DFT results

Calculations on Cu2 Ga1 Li3 Mg1 Si1 (space group P-4m2, No. 115) (spin-orbit: if heavy) with phonons alone in r2SCAN, at 300 K yield an electron-phonon resistivity ρe-ph at T = 300 K of 7.88 μΩ·cm and a conduction-electron mean free path at 300 K calculated with r2SCAN plus any correction for spin-orbit interaction of 17.1 nm.
Calculations on S1 Sc2 Se1 (space group R-3m, No. 166) (spin-orbit: if heavy) with phonons alone in r2SCAN, at 300 K yield an electron-phonon resistivity ρe-ph at T = 300 K of 46.47 μΩ·cm and a conduction-electron mean free path at 300 K calculated with r2SCAN plus any correction for spin-orbit interaction of 3.9 nm.
Calculations on C5 Li1 O2 Ti6 (space group R-3m, No. 166) (spin-orbit: if heavy) with phonons alone in r2SCAN, at 300 K yield an electron-phonon resistivity ρe-ph at T = 300 K of 32.48 μΩ·cm and a conduction-electron mean free path at 300 K calculated with r2SCAN plus any correction for spin-orbit interaction of 10.0 nm.
Calculations on Al1 Be4 Cu1 (space group F-43m, No. 216) (spin-orbit: if heavy) with phonons alone in r2SCAN, at 300 K yield an electron-phonon resistivity ρe-ph at T = 300 K of 8.31 μΩ·cm and a conduction-electron mean free path at 300 K calculated with r2SCAN plus any correction for spin-orbit interaction of 24.3 nm.
With phonons alone in PBEsol, with the spins held in order, at 300 K, we obtain for FeNi2Pt (space group P4/mmm) an electron-phonon resistivity ρe-ph at T = 300 K of 3.08 μΩ·cm and a phonon-limited electron mean free path at 300 K of 49.2 nm.
With phonons alone in r2SCAN, at 300 K, we obtain for Al1 Ge1 Ti1 (space group Cmcm, No. 63) (spin-orbit: if heavy) an electron-phonon resistivity ρe-ph at T = 300 K of 17.86 μΩ·cm and a conduction-electron mean free path at 300 K calculated with r2SCAN plus any correction for spin-orbit interaction of 9.3 nm.
Calculations on Bi1 Te2 Zr3 (space group P-62m, No. 189) (spin-orbit: if heavy) with the Boltzmann equation for a metal (on r2SCAN's electron-phonon coupling, with PBEsol's spin-orbit correction) yield an electron-phonon resistivity ρe-ph at T = 300 K of 64.52 μΩ·cm, a r2SCAN electron-phonon resistivity at 300 K in the lowest-resistivity direction, including any SOC correction of 52.40 μΩ·cm, a resistivity anisotropy ρ_max/ρ_min (r2SCAN, with any spin-orbit correction) of 2.29, a conduction-electron mean free path at 300 K calculated with r2SCAN plus any correction for spin-orbit interaction of 4.3 nm, an electron transport relaxation time τtr at 300 K (Drude model, r2SCAN, incl. any SOC correction) of 10.7 fs and a line resistivity at 8 nm linewidth and 300 K (square cross-section, r2SCAN with any spin-orbit coupling correction) of 74.0 μΩ·cm.
Calculations on B4 Mg1 Ti1 (space group Pmmm, No. 47) (spin-orbit: if heavy) with phonons alone in r2SCAN, at 300 K yield an electron-phonon resistivity ρe-ph at T = 300 K of 13.35 μΩ·cm and a conduction-electron mean free path at 300 K calculated with r2SCAN plus any correction for spin-orbit interaction of 10.1 nm.
Calculations on B2 Cr1 Ta1 (space group Amm2, No. 38) (spin-orbit: if heavy) with the Boltzmann equation for a metal (on r2SCAN's electron-phonon coupling, with PBEsol's spin-orbit correction) yield an electron-phonon resistivity ρe-ph at T = 300 K of 28.70 μΩ·cm, a r2SCAN electron-phonon resistivity at 300 K in the lowest-resistivity direction, including any SOC correction of 23.62 μΩ·cm, a resistivity anisotropy ρ_max/ρ_min (r2SCAN, with any spin-orbit correction) of 1.77, a conduction-electron mean free path at 300 K calculated with r2SCAN plus any correction for spin-orbit interaction of 3.8 nm, an electron transport relaxation time τtr at 300 K (Drude model, r2SCAN, incl. any SOC correction) of 7.3 fs and a line resistivity at 8 nm linewidth and 300 K (square cross-section, r2SCAN with any spin-orbit coupling correction) of 33.0 μΩ·cm.
With phonons alone in r2SCAN, at 300 K, we obtain for Be2 La1 N2 (space group P4/mbm, No. 127) (spin-orbit: if heavy) an electron-phonon resistivity ρe-ph at T = 300 K of 51.99 μΩ·cm and a conduction-electron mean free path at 300 K calculated with r2SCAN plus any correction for spin-orbit interaction of 3.4 nm.
With phonons alone in r2SCAN, at 300 K, we obtain for Nb2N (space group P-3m1) (spin-orbit: if heavy) an electron-phonon resistivity ρe-ph at T = 300 K of 17.53 μΩ·cm and a conduction-electron mean free path at 300 K calculated with r2SCAN plus any correction for spin-orbit interaction of 6.1 nm. In the lab, Nb2N (phase not stated) shows a resistivity of 142 μΩ cm (293 K).
With the Boltzmann equation for a metal (on r2SCAN's electron-phonon coupling, with PBEsol's spin-orbit correction), we obtain for Hf1 N4 Sc3 (space group Pm-3m, No. 221) (spin-orbit: if heavy) an electron-phonon resistivity ρe-ph at T = 300 K of 11.31 μΩ·cm, a r2SCAN electron-phonon resistivity at 300 K in the lowest-resistivity direction, including any SOC correction of 11.31 μΩ·cm, a resistivity anisotropy ρ_max/ρ_min (r2SCAN, with any spin-orbit correction) of 1.00, a conduction-electron mean free path at 300 K calculated with r2SCAN plus any correction for spin-orbit interaction of 16.4 nm, an electron transport relaxation time τtr at 300 K (Drude model, r2SCAN, incl. any SOC correction) of 16.9 fs and a line resistivity at 8 nm linewidth and 300 K (square cross-section, r2SCAN with any spin-orbit coupling correction) of 25.4 μΩ·cm.
Calculations on Li1 N4 Ti3 (space group Pm-3m, No. 221) (spin-orbit: if heavy) with phonons alone in r2SCAN, at 300 K yield an electron-phonon resistivity ρe-ph at T = 300 K of 23.76 μΩ·cm and a conduction-electron mean free path at 300 K calculated with r2SCAN plus any correction for spin-orbit interaction of 7.0 nm.
With the Boltzmann equation for a metal (on r2SCAN's electron-phonon coupling, with PBEsol's spin-orbit correction), we obtain for Au1 Li2 Sn1 (space group F-43m, No. 216) (spin-orbit: if heavy) an electron-phonon resistivity ρe-ph at T = 300 K of 11.27 μΩ·cm, a r2SCAN electron-phonon resistivity at 300 K in the lowest-resistivity direction, including any SOC correction of 11.27 μΩ·cm, a resistivity anisotropy ρ_max/ρ_min (r2SCAN, with any spin-orbit correction) of 1.00, a conduction-electron mean free path at 300 K calculated with r2SCAN plus any correction for spin-orbit interaction of 11.5 nm, an electron transport relaxation time τtr at 300 K (Drude model, r2SCAN, incl. any SOC correction) of 10.2 fs and a line resistivity at 8 nm linewidth and 300 K (square cross-section, r2SCAN with any spin-orbit coupling correction) of 25.4 μΩ·cm.
With phonons alone in r2SCAN, at 300 K, we obtain for CoBe8Ga (space group R-3m) (spin-orbit: if heavy) an electron-phonon resistivity ρe-ph at T = 300 K of 28.72 μΩ·cm and a conduction-electron mean free path at 300 K calculated with r2SCAN plus any correction for spin-orbit interaction of 6.3 nm.
Calculations on PdAlO2 (space group R-3m) (spin-orbit: if heavy) with phonons alone in r2SCAN, at 300 K yield an electron-phonon resistivity ρe-ph at T = 300 K of 4.02 μΩ·cm and a conduction-electron mean free path at 300 K calculated with r2SCAN plus any correction for spin-orbit interaction of 59.3 nm.
Calculations on Mn2Fe3Co4 (space group I4/mmm) with phonons alone in PBEsol, with the spins held in order, at 300 K yield an electron-phonon resistivity ρe-ph at T = 300 K of 22.63 μΩ·cm and a phonon-limited electron mean free path at 300 K of 10.5 nm.
Calculations on orthorhombic MnCoGe with phonons alone in PBEsol, with the spins held in order, at 300 K yield an electron-phonon resistivity ρe-ph at T = 300 K of 33.85 μΩ·cm and a phonon-limited electron mean free path at 300 K of 10.0 nm.
With phonons alone in r2SCAN, at 300 K, we obtain for Zr2BeB3 (space group P6/mmm) (spin-orbit: if heavy) an electron-phonon resistivity ρe-ph at T = 300 K of 11.40 μΩ·cm and a conduction-electron mean free path at 300 K calculated with r2SCAN plus any correction for spin-orbit interaction of 13.5 nm.
With phonons alone in PBEsol, with the spins held in order, at 300 K, we obtain for Fe1 Gd1 Ni1 (space group Imma, No. 74) an electron-phonon resistivity ρe-ph at T = 300 K of 43.55 μΩ·cm and a phonon-limited electron mean free path at 300 K of 9.2 nm.
Calculations on B6 Sc2 Zn1 (space group P6/mmm, No. 191) (spin-orbit: if heavy) with phonons alone in r2SCAN, at 300 K yield an electron-phonon resistivity ρe-ph at T = 300 K of 19.00 μΩ·cm and a conduction-electron mean free path at 300 K calculated with r2SCAN plus any correction for spin-orbit interaction of 10.3 nm.
Calculations on Al1 Co3 Fe2 (space group P4/mmm, No. 123) with phonons alone in PBEsol, with the spins held in order, at 300 K yield an electron-phonon resistivity ρe-ph at T = 300 K of 5.14 μΩ·cm and a phonon-limited electron mean free path at 300 K of 30.3 nm.
With phonons alone in r2SCAN, at 300 K, we obtain for C3 Sc1 Zr2 (space group Immm, No. 71) (spin-orbit: if heavy) an electron-phonon resistivity ρe-ph at T = 300 K of 9.91 μΩ·cm and a conduction-electron mean free path at 300 K calculated with r2SCAN plus any correction for spin-orbit interaction of 13.3 nm.
Calculations on Co1 Cu1 Ni2 (space group P4/mmm, No. 123) with phonons alone in PBEsol, with the spins held in order, at 300 K yield an electron-phonon resistivity ρe-ph at T = 300 K of 2.67 μΩ·cm and a phonon-limited electron mean free path at 300 K of 50.1 nm.
Calculations on B2 Bi1 Hf3 S1 Sc1 (space group P3m1, No. 156) (spin-orbit: if heavy) with the Boltzmann equation for a metal (on r2SCAN's electron-phonon coupling, with PBEsol's spin-orbit correction) yield an electron-phonon resistivity ρe-ph at T = 300 K of 39.11 μΩ·cm, a r2SCAN electron-phonon resistivity at 300 K in the lowest-resistivity direction, including any SOC correction of 26.85 μΩ·cm, a resistivity anisotropy ρ_max/ρ_min (r2SCAN, with any spin-orbit correction) of 16.85, a conduction-electron mean free path at 300 K calculated with r2SCAN plus any correction for spin-orbit interaction of 7.3 nm, an electron transport relaxation time τtr at 300 K (Drude model, r2SCAN, incl. any SOC correction) of 13.6 fs and a line resistivity at 8 nm linewidth and 300 K (square cross-section, r2SCAN with any spin-orbit coupling correction) of 42.3 μΩ·cm.
Calculations on Cr4C3N (space group P-6m2) (spin-orbit: if heavy) with phonons alone in r2SCAN, at 300 K yield an electron-phonon resistivity ρe-ph at T = 300 K of 7.81 μΩ·cm and a conduction-electron mean free path at 300 K calculated with r2SCAN plus any correction for spin-orbit interaction of 22.4 nm.
With phonons alone in r2SCAN, at 300 K, we obtain for C4 Cr5 N1 (space group Amm2, No. 38) (spin-orbit: if heavy) an electron-phonon resistivity ρe-ph at T = 300 K of 8.69 μΩ·cm and a conduction-electron mean free path at 300 K calculated with r2SCAN plus any correction for spin-orbit interaction of 24.1 nm.
Calculations on ScTaC2 (space group R-3m) (spin-orbit: if heavy) with the Boltzmann equation for a metal (on r2SCAN's electron-phonon coupling, with PBEsol's spin-orbit correction) yield an electron-phonon resistivity ρe-ph at T = 300 K of 21.09 μΩ·cm, a r2SCAN electron-phonon resistivity at 300 K in the lowest-resistivity direction, including any SOC correction of 20.85 μΩ·cm, a resistivity anisotropy ρ_max/ρ_min (r2SCAN, with any spin-orbit correction) of 1.03, a conduction-electron mean free path at 300 K calculated with r2SCAN plus any correction for spin-orbit interaction of 14.2 nm, an electron transport relaxation time τtr at 300 K (Drude model, r2SCAN, incl. any SOC correction) of 18.5 fs and a line resistivity at 8 nm linewidth and 300 K (square cross-section, r2SCAN with any spin-orbit coupling correction) of 55.0 μΩ·cm.
Calculations on Co6 Mn1 Ni1 (space group Fm-3m, No. 225) with phonons alone in PBEsol, with the spins held in order, at 300 K yield an electron-phonon resistivity ρe-ph at T = 300 K of 19.53 μΩ·cm and a phonon-limited electron mean free path at 300 K of 5.2 nm.
With phonons alone in PBEsol, with the spins held in order, at 300 K, we obtain for Fe1 Ni2 Pd1 (space group P4/mmm, No. 123) an electron-phonon resistivity ρe-ph at T = 300 K of 2.57 μΩ·cm and a phonon-limited electron mean free path at 300 K of 57.8 nm.
Calculations on B4 Hf1 Sc1 (space group P6/mmm, No. 191) (spin-orbit: if heavy) with the Boltzmann equation for a metal (on r2SCAN's electron-phonon coupling, with PBEsol's spin-orbit correction) yield an electron-phonon resistivity ρe-ph at T = 300 K of 7.49 μΩ·cm, a r2SCAN electron-phonon resistivity at 300 K in the lowest-resistivity direction, including any SOC correction of 7.23 μΩ·cm, a resistivity anisotropy ρ_max/ρ_min (r2SCAN, with any spin-orbit correction) of 1.12, a conduction-electron mean free path at 300 K calculated with r2SCAN plus any correction for spin-orbit interaction of 17.7 nm, an electron transport relaxation time τtr at 300 K (Drude model, r2SCAN, incl. any SOC correction) of 21.6 fs and a line resistivity at 8 nm linewidth and 300 K (square cross-section, r2SCAN with any spin-orbit coupling correction) of 19.5 μΩ·cm.
Calculations on Co7 Ga1 Ni8 (space group P4/mmm, No. 123) with phonons alone in PBEsol, with the spins held in order, at 300 K yield an electron-phonon resistivity ρe-ph at T = 300 K of 3.67 μΩ·cm and a phonon-limited electron mean free path at 300 K of 42.3 nm.